Calculated properties

rhombohedral Bi2Te3 in R-3m, Ni on Bi's site by HSE06 (remark: a further charge may be stable; this method missed its lab check) -> highest stable charge state 0.00 e
zinc-blende ZnS in #216, Cr at an interstitial site by HSE06 (remark: a lower state may be missing; a further charge may be stable; this method missed its lab check) -> highest stable charge state 2 e, lowest stable charge state 0.00 e
ZrO2 in Pca21, Sn on Zr's site by HSE06 (remark: a further charge may be stable) -> highest stable charge state 0.00 e, lowest stable charge state -2 e
Al8 As7 Sb1 in #216, Mo at an interstitial site, ordered phase of the alloy by HSE06 (remark: a lower state may be missing; a further charge may be stable; a charge may not be stable; this method missed its lab check) -> highest stable charge state 2 e
cubic aluminum phosphide, Pd on the Al site by r²SCAN with HSE06 band edges -> highest stable charge state 1 e
rhombohedral barium titanate, Li on the Ba site by r²SCAN with HSE06 band edges (remark: a further charge may be stable; this method missed its lab check) -> highest stable charge state 3 e, lowest stable charge state -1 e
rhombohedral lanthanum aluminate in #167, Nb on the Al site by HSE06 -> highest stable charge state 2 e, lowest stable charge state -1 e
Al1 In1 P2 in #115, Zn on the Al site by DD-RSH-CAM (remark: this method missed its lab check) -> highest stable charge state 0.00 e, lowest stable charge state -1 e